[a fit to the RPA's screening (on r2SCAN's bands)] TlGaTe2 (thallium gallium ditelluride) in No. 140: range-separation parameter = 1.17 Å⁻¹
[a fit to the RPA's screening (on r2SCAN's bands)] LiCl (lithium chloride) in No. 186: range-separation parameter = 1.24 Å⁻¹
[a fit to the RPA's screening (on r2SCAN's bands)] ordered CdTe0.25S0.75 in No. 160: range-separation parameter = 1.19 Å⁻¹
[a fit to the RPA's screening (on r2SCAN's bands)] AgInGeSe4 in No. 82: range-separation parameter = 1.19 Å⁻¹
[a fit to the RPA's screening (on r2SCAN's bands)] Ga2TeS2 in No. 109: range-separation parameter = 1.20 Å⁻¹
[a fit to the RPA's screening (on r2SCAN's bands)] CuCd2AlS4 in No. 82: range-separation parameter = 1.26 Å⁻¹
[a fit to the RPA's screening (on r2SCAN's bands)] CuBeGaSe3 in Cm: range-separation parameter = 1.24 Å⁻¹
[a fit to the RPA's screening (on r2SCAN's bands)] Li2SrSiSe4 in I-42m: range-separation parameter = 1.19 Å⁻¹
[a fit to the RPA's screening (on r2SCAN's bands)] Li3VS4 in No. 215: range-separation parameter = 1.13 Å⁻¹
[a fit to the RPA's screening (on r2SCAN's bands)] wurtzite-derived Mg2SbN3: range-separation parameter = 1.31 Å⁻¹
[a fit to the RPA's screening (on r2SCAN's bands)] Al2GeSe in No. 122: range-separation parameter = 1.15 Å⁻¹
[a fit to the RPA's screening (on r2SCAN's bands)] Ag2ZnSiS4 in Pc: range-separation parameter = 1.29 Å⁻¹
[a fit to the RPA's screening (on r2SCAN's bands)] NbSb3O7 in P-1: range-separation parameter = 1.29 Å⁻¹
[a fit to the RPA's screening (on r2SCAN's bands)] K2SeS2 in No. 36: range-separation parameter = 1.19 Å⁻¹
[a fit to the RPA's screening (on r2SCAN's bands)] rock-salt lithium bromide: range-separation parameter = 1.21 Å⁻¹
[a fit to the RPA's screening (on r2SCAN's bands)] GaAlO3 in No. 33: range-separation parameter = 1.47 Å⁻¹
[a fit to the RPA's screening (on r2SCAN's bands)] Ba2GeSi3O10 in P21: range-separation parameter = 1.36 Å⁻¹
[a fit to the RPA's screening (on r2SCAN's bands)] scheelite-type calcium selenate: range-separation parameter = 1.47 Å⁻¹
[a fit to the RPA's screening (on r2SCAN's bands)] CsPbLaF6 in P3: range-separation parameter = 1.36 Å⁻¹
[a fit to the RPA's screening (on r2SCAN's bands)] Ag2BeGeSe4 in No. 82: range-separation parameter = 1.22 Å⁻¹
[a fit to the RPA's screening (on r2SCAN's bands)] ZnCN2 (zinc carbodiimide) in No. 119: range-separation parameter = 1.34 Å⁻¹
[a fit to the RPA's screening (on r2SCAN's bands)] MgCdZn2Se4 in I-42m: range-separation parameter = 1.19 Å⁻¹
[a fit to the RPA's screening (on r2SCAN's bands)] CdAl4O7 in No. 15: range-separation parameter = 1.37 Å⁻¹
[a fit to the RPA's screening (on r2SCAN's bands)] Ba2Hf7O16 in No. 148: range-separation parameter = 1.45 Å⁻¹
[a fit to the RPA's screening (on r2SCAN's bands)] Mg4ZnSe5 in Cmc21: range-separation parameter = 1.15 Å⁻¹
[a fit to the RPA's screening (on r2SCAN's bands)] Ga2GeSe in No. 122: range-separation parameter = 1.18 Å⁻¹
[a fit to the RPA's screening (on r2SCAN's bands)] Sr3Al2O6 (tristrontium aluminate) in No. 166: range-separation parameter = 1.34 Å⁻¹
[a fit to the RPA's screening (on r2SCAN's bands)] Cu2CdSiSe4 in No. 31: range-separation parameter = 1.23 Å⁻¹
[a fit to the RPA's screening (on r2SCAN's bands)] sulvanite-type copper vanadium telluride: range-separation parameter = 1.22 Å⁻¹
[a fit to the RPA's screening (on r2SCAN's bands)] Sm2(CN2)3 in No. 12: range-separation parameter = 1.34 Å⁻¹
[a fit to the RPA's screening (on r2SCAN's bands)] MgZn2BeO4 in I-42m: range-separation parameter = 1.43 Å⁻¹
[a fit to the RPA's screening (on r2SCAN's bands)] Bi3VO7 in No. 2: range-separation parameter = 1.31 Å⁻¹